DFT results

Within dielectric-dependent PBE0, a Hf0.9Sc0.1O1.95/monolayer MoS2 gate stack (remark: a learned potential made the glass; this method failed its lab check) is found to have a calculated insulator gap of 6.061 eV.

Within dielectric-dependent PBE0, amorphous La1O0.91N0.39 on GaSb (remark: a learned potential made the glass; this method failed its lab check) is found to have a calculated insulator gap of 2.800 eV.

Within dielectric-dependent PBE0, an Al2O3/monolayer MoTe2 gate stack (remark: a learned potential made the glass; this method failed its lab check) is found to have a calculated insulator gap of 7.250 eV.

Within dielectric-dependent PBE0, a Zr0.7Y0.3O1.85/Ge gate stack (remark: a learned potential made the glass; this method failed its lab check) is found to have a calculated insulator gap of 5.778 eV.

a Nb0.7Y0.3O1.34N0.57/Si gate stack was studied in dielectric-dependent PBE0 (remark: a learned potential made the glass; this method failed its lab check), where its calculated insulator gap equals 3.672 eV.

Within dielectric-dependent PBE0, a P0.9Hf0.1O2.45/Ge gate stack (remark: a learned potential made the glass; this method failed its lab check) is found to have a calculated insulator gap of 9.157 eV.

Within dielectric-dependent PBE0, an Al0.9Ge0.1O1.55/Ge gate stack (remark: a learned potential made the glass; this method failed its lab check) is found to have a calculated insulator gap of 7.010 eV.

a Hf0.9B0.1O1.95/GaN gate stack was studied in dielectric-dependent PBE0 (remark: a learned potential made the glass), where its calculated insulator gap equals 6.273 eV.

a Zr0.6Zn0.4O1.6/Si gate stack was studied in dielectric-dependent PBE0 (remark: a learned potential made the glass; this method failed its lab check), where its calculated insulator gap equals 5.286 eV.

amorphous AlTaO4 on 4H-SiC was studied in dielectric-dependent PBE0 (remark: a learned potential made the glass), where its calculated insulator gap equals 6.361 eV.

amorphous Ta0.6Si0.4O2.3 on monolayer MoTe2 was studied in dielectric-dependent PBE0 (remark: a learned potential made the glass; this method failed its lab check), where its calculated insulator gap equals 6.379 eV.

Within dielectric-dependent PBE0, a Ga0.7Ba0.3O1.35/GaN gate stack (remark: a learned potential made the glass) is found to have a calculated insulator gap of 5.065 eV.

an Al0.6Ca0.4O1.3/GaN gate stack was studied in dielectric-dependent PBE0 (remark: a learned potential made the glass), where its calculated insulator gap equals 6.516 eV.

amorphous Hf0.7Nb0.3O1.84N0.2 on GaN was studied in dielectric-dependent PBE0 (remark: a learned potential made the glass), where its calculated insulator gap equals 4.745 eV.

a B0.6Ga0.4O1.5/monolayer MoS2 gate stack was studied in dielectric-dependent PBE0 (remark: a learned potential made the glass; this method failed its lab check), where its calculated insulator gap equals 7.347 eV.

Within dielectric-dependent PBE0, a Si0.6Ti0.4O2/Si gate stack (remark: a learned potential made the glass; this method failed its lab check) is found to have a calculated insulator gap of 7.066 eV.

a BaO/monolayer WS2 gate stack was studied in dielectric-dependent PBE0 (remark: a learned potential made the glass; this method failed its lab check), where its calculated insulator gap equals 3.697 eV.

amorphous Ge1O1.71N0.19 on Si was studied in dielectric-dependent PBE0 (remark: a learned potential made the glass; this method failed its lab check), where its calculated insulator gap equals 5.839 eV.

an Y0.8Ta0.2O1.7/GaN gate stack was studied in dielectric-dependent PBE0 (remark: a learned potential made the glass), where its calculated insulator gap equals 5.838 eV.

a Ta0.9Al0.1O2.06N0.23/4H-SiC gate stack was studied in dielectric-dependent PBE0 (remark: a learned potential made the glass), where its calculated insulator gap equals 4.962 eV.

Within dielectric-dependent PBE0, amorphous Ga0.7Si0.3O1.65 on InGaAs2 (remark: a learned potential made the glass; this method failed its lab check) is found to have a calculated insulator gap of 6.032 eV.

a Ta2O5/Si3Ge gate stack was studied in dielectric-dependent PBE0 (remark: a learned potential made the glass; this method failed its lab check), where its calculated insulator gap equals 5.679 eV.

a Ta0.7Dy0.3O2.2/GaN gate stack was studied in dielectric-dependent PBE0 (remark: a learned potential made the glass; 4f levels left out), where its calculated insulator gap equals 5.836 eV.

a Ti0.7Al0.3O1.85/SiGe3 gate stack was studied in dielectric-dependent PBE0 (remark: a learned potential made the glass; this method failed its lab check), where its calculated insulator gap equals 5.291 eV.

amorphous Al0.9Zr0.1O1.33N0.15 on GaN was studied in dielectric-dependent PBE0 (remark: a learned potential made the glass), where its calculated insulator gap equals 6.532 eV.

Within dielectric-dependent PBE0, a B2O3/Ga2AsP gate stack (remark: a learned potential made the glass; this method failed its lab check) is found to have a calculated insulator gap of 10.384 eV.

a Nb0.7Tm0.3O2.2/Si gate stack was studied in dielectric-dependent PBE0 (remark: a learned potential made the glass; this method failed its lab check; 4f levels left out), where its calculated insulator gap equals 5.432 eV.

a Ti0.6Er0.4O1.8/GaN gate stack was studied in dielectric-dependent PBE0 (remark: a learned potential made the glass; 4f levels left out), where its calculated insulator gap equals 5.119 eV.

Within dielectric-dependent PBE0, a Be0.6Ti0.4O1.4/GaN gate stack (remark: a learned potential made the glass) is found to have a calculated insulator gap of 5.262 eV.

a Ge0.9La0.1O1.42N0.35/GaN gate stack was studied in dielectric-dependent PBE0 (remark: a learned potential made the glass), where its calculated insulator gap equals 5.026 eV.

amorphous Si0.8Ti0.2O1.71N0.19 on GaN was studied in dielectric-dependent PBE0 (remark: a learned potential made the glass), where its calculated insulator gap equals 6.874 eV.

a BGaO3/monolayer MoS2 gate stack was studied in dielectric-dependent PBE0 (remark: a learned potential made the glass; this method failed its lab check), where its calculated insulator gap equals 6.941 eV.